Compound & Space group & Functional & Result \\
\hline
CrP$_{2}$S$_{6}$ & R3 & r²SCAN + SOC & magnetic anisotropy constant K -0.032 MJ/m³; E$_{MAE}$ -0.037 meV per magnetic atom \\
TiV$_{3}$N$_{4}$ & Pm$\bar{3}$m & r²SCAN + SOC & magnetic anisotropy constant K -0.042 MJ/m³; E$_{MAE}$ -0.0064 meV per magnetic atom \\
ScFe$_{2}$Ga$_{2}$C & P4/mmm & r²SCAN + SOC & magnetic anisotropy constant K 0.076 MJ/m³; E$_{MAE}$ 0.019 meV per magnetic atom \\
MgCo2In5 & P42/m & r²SCAN + SOC & magnetic anisotropy constant K -0.16 MJ/m³; E$_{MAE}$ -0.082 meV per magnetic atom \\
ScMgRu$_{4}$Ga$_{2}$ & P4/mmm & r²SCAN + SOC & magnetic anisotropy constant K -0.39 MJ/m³; E$_{MAE}$ -0.071 meV per magnetic atom \\
CoRh$_{2}$Ir & I4/mmm & r²SCAN + SOC & magnetic anisotropy constant K -5.65 MJ/m³; E$_{MAE}$ -1.9 meV per magnetic atom \\
CrWF6 & R-3 & r²SCAN + SOC & magnetic anisotropy constant K -4.69 MJ/m³; E$_{MAE}$ -1.5 meV per magnetic atom \\
V$_{3}$Sn & Pm$\bar{3}$n & r²SCAN + SOC & magnetic anisotropy constant K 0.049 MJ/m³; E$_{MAE}$ 0.0065 meV per magnetic atom \\
Y$_{2}$Co$_{3}$Si & R$\bar{3}$m & r²SCAN + SOC & magnetic anisotropy constant K -0.39 MJ/m³; E$_{MAE}$ -0.076 meV per magnetic atom \\
ZrMn2CP & Cmcm & r²SCAN + SOC & magnetic anisotropy constant K 0.55 MJ/m³; E$_{MAE}$ 0.11 meV per magnetic atom \\
Zr$_{6}$FeCu & I4/mmm & r²SCAN + SOC & magnetic anisotropy constant K 0.11 MJ/m³; E$_{MAE}$ 0.11 meV per magnetic atom \\
Fe$_{2}$CoNi$_{5}$ & Pbam & r²SCAN + SOC & magnetic anisotropy constant K 0.042 MJ/m³; E$_{MAE}$ 0.0029 meV per magnetic atom \\
CrNi$_{2}$Pt$_{9}$ & P4/mmm & r²SCAN + SOC & magnetic anisotropy constant K -0.33 MJ/m³; E$_{MAE}$ -0.12 meV per magnetic atom \\
Zr$_{3}$Co$_{2}$Rh & P4/mmm & r²SCAN + SOC & magnetic anisotropy constant K 0.0006 MJ/m³; E$_{MAE}$ 0.0002 meV per magnetic atom \\
CrFe$_{2}$Ni$_{6}$ & Fmmm & r²SCAN + SOC & magnetic anisotropy constant K 0.19 MJ/m³; E$_{MAE}$ 0.017 meV per magnetic atom; anisotropy field B$_{a}$ 0.69 T; magnetic hardness parameter κ 0.71; theoretical (BH)_max 94 kJ/m³ \\
Mg$_{2}$Co$_{3}$Sb & R$\bar{3}$m & r²SCAN + SOC & magnetic anisotropy constant K 1.27 MJ/m³; E$_{MAE}$ 0.24 meV per magnetic atom \\